Calculated properties

BaSrCu2O4 in P4/mmm, start: r²SCAN+U
functional: spin-polarised G₀W₀@r²SCAN+U (with r²SCAN+U's spin-orbit coupling added)
lowest unoccupied d level relative to the conduction band minimum from G₀W₀ on top of r²SCAN+U including spin-orbit coupling: 0.47 eV